First-principles data

* HgCu$_4$ in No. 87, uniaxial [110] strain of +2%, laterally clamped: r2SCAN mean density of states in a window of roughly ±0.2 eV centred on E$_F$ 0.276 states/eV per atom, strain energy 2.683 meV atom⁻¹, axial stress under uniaxial loading (tensile positive) 3.131 GPa
* montroydite (HgO), ε$_{biax}$ = -2% in the (001) plane: HSE06+D3 min. optical phonon freq. at Γ (imag. as negative) 35.89 cm⁻¹
* CaCu$_2$GaSi in No. 107: r2SCAN mean density of states in a window of roughly ±0.2 eV centred on E$_F$ 0.380 states/eV per atom, direction-averaged Drude plasma frequency 6.183 eV, ħω_p,ab 5.677 eV, intraband plasma frequency ω$_p$ (E ∥ c) 7.088 eV, direction-averaged ρλ 10.89 10⁻¹⁶ Ω m², product of resistivity and electron mean free path in the ab plane 11.73 10⁻¹⁶ Ω m²
* w-AlN, ε$_{biax}$ = -1.6% in the (11-20) plane: GLLB-SC theoretical lowest direct band-gap energy E$_{dir}$ 6.679 eV; vs observed: unstrained AlN (wurtzite, P63mc): band gap 6.02 eV (298 K)
* Hf$_2$TiAg in No. 123: WC theoretical electronic band gap 0.00 eV
* La$_3$Zn$_2$Si in No. 65: BEEF-vdW mean density of states in a window of roughly ±0.2 eV centred on E$_F$ 0.912 states/eV per atom
* AgCd$_2$AlSe$_4$ in No. 121: r2SCAN (remark: without LO-TO splitting) highest-frequency Γ mode without LO–TO splitting 347 cm⁻¹
* ZnAlPS in R3m: PET-OMAD-S (machine-learned potential) mean atomic volume 19.8 Å^3/atom
* Hf$_3$S$_2$SeTe$_3$ in No. 146, ε$_{biax}$ = -3% in the (0001) plane: r2SCAN+D3(BJ) mean atomic volume 25.9 Å^3/atom
* Zn4S3Se in P-4m2: PBEsol low-frequency dielectric constant 9.4
* ScRhPtPd in Pmmm: LDA formation energy -0.84 eV atom⁻¹
* zinc-blende CdS in No. 216, ε$_{biax}$ = -0.5% in the (110) plane: r2SCAN strain energy 0.459 meV atom⁻¹, mean biaxial stress (tension positive) -0.435 GPa
* Sr$_2$Ca$_2$SiGeO$_8$ in No. 5: PBEsol orientationally averaged electronic relative permittivity ε$_r$,∞ 3.258, directionally averaged long-wavelength refractive index 1.805
* CuRh$_2$Pt in No. 139: HSE06 (remark: doubtful: the average over energy may be far from the value at the Fermi level itself, and can even change the other way) mean density of states in a window of roughly ±0.2 eV centred on E$_F$ 0.698 states/eV per atom
* ScCu$_4$In in No. 216, uniaxially strained by +1.6% along [001]: r2SCAN+rVV10 mean density of states in a window of roughly ±0.2 eV centred on E$_F$ 0.097 states/eV per atom, strain energy 1.704 meV atom⁻¹, axial stress under uniaxial loading (tensile positive) 2.412 GPa
* Ta$_4$CuIrAl$_4$ in No. 38: PET-OMat-S (machine-learned potential) formation energy -0.31 eV atom⁻¹
* Rh$_2$In$_2$Sn in No. 164, ε$_{biax}$ = -3% in the (0001) plane: r2SCAN strain component in the direction normal to (0001) 3.283 %
* PtNbSe$_4$ in No. 10: GFN1-xTB (tight binding) (remark: without LO-TO splitting) highest-frequency Γ mode without LO–TO splitting 207 cm⁻¹
* Hf$_3$SiC in No. 63: HSE12s theoretical electronic band gap 0.00 eV
* IrWO$_5$ in No. 38: r2SCAN (remark: without LO-TO splitting) highest-frequency Γ mode without LO–TO splitting 946 cm⁻¹
* SrZnAsF in No. 129: PBEsol mean atomic volume 18.7 Å^3/atom
* As$_3$BN$_4$ in No. 215: rev-vdW-DF2 mean atomic volume 12.3 Å^3/atom
* TiRuAl$_4$ in No. 65: HSE06 min. optical phonon freq. at Γ (imag. as negative) 74.17 cm⁻¹
* Mg$_2$IrSi$_2$ in No. 127: mBEEF mean atomic volume 15.8 Å^3/atom
* CuAlSe$_2$ in No. 84, under biaxial strain of +2.25% in the (001) plane, other dimensions fixed: r2SCAN theoretical lowest direct band-gap energy E$_{dir}$ 3.196 eV; vs observed: unstrained CuAlSe2 (chalcopyrite, I-42d): band gap 2.71 eV
* GePTe3 in R-3: PET-OMAD-S+D3(BJ) (machine-learned potential) (remark: without LO-TO splitting) highest-frequency Γ mode without LO–TO splitting 278 cm⁻¹
* tetragonal Fe$_2$B: TM net magnetic moment μ 1.31 Bohr magnetons per atom; vs observed: saturation moment per atom 1.27 μB (extrapolated to 0 K)
* Pt5Li in P4/mmm: HSEsol mean density of states in a window of roughly ±0.2 eV centred on E$_F$ 0.873 states/eV per atom
* Ti$_2$Pt$_2$GeSi in No. 160: revTPSS mean atomic volume 17.0 Å^3/atom
* InGa2TeSSe in Cm: HSE06+D3(BJ) theoretical electronic band gap 1.48 eV
* PbSi$_3$CGe$_3$ in No. 25: HSEsol (remark: doubtful) theoretical lowest direct band-gap energy E$_{dir}$ 0.648 eV
* TaCu3Al2 in P4/mmm: SevenNet-0 (machine-learned potential) (remark: doubtful: it relaxed to a cell whose proportions differ from the given one's by over 8%) formation energy -0.14 eV atom⁻¹